Calculated properties

| Compound | Space group | Method | Orientationally averaged electronic relative permittivity εr,∞ | Directionally averaged long-wavelength refractive index |
|---|---|---|---|---|
| orthorhombic Li2RbPSe2S2 | Fmm2 | BLYP | 4.295 | 2.072 |